{"formula": "LiLa2FeO6", "sg": "R-3", "case": "Br substituting for Li, 1 in 4", "xc": "DFT-r2SCAN", "remark": "not the ground state; doubtful: the run may have ended in a false, metastable or unconverged electronic or spin state", "calculated maximum bandgap in the neighbourhood of the Fermi energy [eV]": 0.222, "calculated gap between the highest occupied and lowest unoccupied levels [eV]": 0.000}
{"formula": "Pb3SnS4", "sg": "P21/m", "case": "Li substituting for Pb (site 2 of 3), 1 in 12", "xc": "DFT-r2SCAN", "unit-cell parameter a [angstrom]": 7.213, "unit cell dimension b [angstrom]": 4.164, "unit cell dimension c [angstrom]": 13.80, "average distance from the dopant site to its 6 nearest neighbors [angstrom]": 2.877, "relative change in mean atomic volume [%]": -3.698}
{"formula": "SrMg2Sb2O8", "sg": "P-3", "xc": "DFT-r2SCAN", "conduction-band effective mass [m₀]": 0.48}
{"formula": "In2Al3GaP4As2", "sg": "#5", "xc": "PET-OMAD-S (machine-learned potential)", "Voigt–Reuss–Hill shear modulus [GPa]": 34.22, "polycrystalline Young's modulus (Hill) [GPa]": 88.48, "maximum phonon frequency at Γ (simulation cell) [1/cm]": 405.3, "formation energy referenced to the Imm2 phases of InAl2P2As and InGa2P2As [meV atom⁻¹]": 3.533, "Poisson's ratio (Voigt–Reuss–Hill average)": 0.293, "empirically predicted hardness H_V [GPa]": 5.168}
{"formula": "ZrAgAl", "case": "(001) film, about 11 Å thick (on the ordered crystal's own axes)", "xc": "GAM", "electronic density of states near the Fermi level (within about 0.2 eV) [states/eV per atom]": 0.654}
{"formula": "Fe6GaAl", "sg": "#123", "xc": "DFT-PBEsol", "electronic density of states near the Fermi level (within about 0.4 eV) [states/eV per atom]": 0.709, "spin polarisation in the vicinity of the Fermi level [%]": -16.42, "max. atomic spin moment m_s [Bohr magnetons]": 2.332}
{"formula": "strontium orthostannate (Sr2SnO4)", "sg": "#138", "case": "H atom occupying an O lattice site (H_O) (site 3 of 3), 1 of 16 replaced", "xc": "MACE-MPA-0 (machine-learned potential)", "substitution energy E_sub [eV]": 4.07}
{"formula": "tantalum tetratelluride (TaTe4)", "sg": "#15", "case": "In atom occupying a Ta lattice site (In_Ta), 1 of 6 replaced", "xc": "DFT-r2SCAN", "remark": "doubtful: it includes the strain energy of another functional's geometry", "substitution energy E_sub [eV]": 1.82}
{"formula": "Mn2FePdNi2 (110)", "sg": "#99", "case": "3.9 Å thick", "xc": "DFT-PBEsol", "vacuum work function [eV]": 4.57}
{"formula": "Zr5FeZn4 (110)", "sg": "#123", "case": "9.2 Å thick", "xc": "DFT-r2SCAN", "specific surface energy [J/m²]": 1.78}
{"formula": "LaAg3Al2", "sg": "#191", "case": "In atom occupying an Al lattice site (In_Al), 1 of 12 replaced", "xc": "DFT-PBEsol", "substitution energy E_sub [eV]": 0.30}
{"formula": "zircon-type lutetium orthovanadate", "case": "P atom occupying an O lattice site (P_O), 4.17% P-doped", "xc": "DFT-PBEsol", "net μ_spin per cell [Bohr magnetons]": 1, "max. atomic spin moment m_s [Bohr magnetons]": 0.323}